DFT results

* Tl2SrO2 (space group R-3m): r2SCAN+rVV10 hole effective mass in the heaviest direction 1.09 m_0, separation ΔE between the top valence band and the next lower band at the hole band edge 1.12 eV, smallest splitting between the lowest and next conduction bands near the conduction band minimum 3.62 eV, minimum splitting between the top two valence bands near the VBM 0.89 eV, energy of the lowest opposite-spin conduction state above the conduction band minimum 0.00 eV, magnitude of the exchange splitting of the valence band edge 0.00 eV
* 3R-zirconium dichloride: r2SCAN+rVV10 (remark: or more) hole effective mass in the heaviest direction 50 m_0
* SrGa2O4 (strontium gallate) (space group P21): DFT (r2SCAN) hole effective mass in the heaviest direction 8.63 m_0, separation ΔE between the top valence band and the next lower band at the hole band edge 0.05 eV, smallest splitting between the lowest and next conduction bands near the conduction band minimum 2.07 eV, minimum splitting between the top two valence bands near the VBM 0.00 eV, energy of the lowest opposite-spin conduction state above the conduction band minimum 0.00 eV, magnitude of the exchange splitting of the valence band edge 0.00 eV
* CdP4 (cadmium tetraphosphide) (space group P21/c): DFT (r2SCAN) hole effective mass in the heaviest direction 0.77 m_0, separation ΔE between the top valence band and the next lower band at the hole band edge 0.62 eV, smallest splitting between the lowest and next conduction bands near the conduction band minimum 0.35 eV, minimum splitting between the top two valence bands near the VBM 0.53 eV, energy of the lowest opposite-spin conduction state above the conduction band minimum 0.00 eV, magnitude of the exchange splitting of the valence band edge 0.00 eV